{"formula": "lutetium scandium cobalt silicide LuScCoSi₂", "sg": "C2/m, monoclinic", "xc": "r²SCAN", "enthalpy of formation [eV atom⁻¹]": -0.79}
{"formula": "bismuth magnesium fluoride BiMgF₅", "sg": "Immm, orthorhombic", "xc": "r²SCAN", "enthalpy of formation [eV atom⁻¹]": -3.01}
{"formula": "Lu(SeO₃)F", "sg": "P2₁/m, monoclinic", "xc": "r²SCAN", "enthalpy of formation [eV atom⁻¹]": -2.54}
{"formula": "ordered spinel LiFe₅O₈", "xc": "r²SCAN+U", "enthalpy of formation [eV atom⁻¹]": -1.79}
{"formula": "Sr₂Rh₅Ga₄ intermetallic", "sg": "Fmmm, orthorhombic", "xc": "r²SCAN", "enthalpy of formation [eV atom⁻¹]": -0.69}
{"formula": "Sr3Zn2Sn4", "sg": "C2/m", "xc": "r²SCAN", "enthalpy of formation [eV atom⁻¹]": -0.60}
{"formula": "NiPt₅ intermetallic", "sg": "Cmmm, orthorhombic", "xc": "r²SCAN", "enthalpy of formation [eV atom⁻¹]": -0.03}
{"formula": "Ti5WMn6", "sg": "Cmmm", "xc": "r²SCAN", "enthalpy of formation [eV atom⁻¹]": -0.10}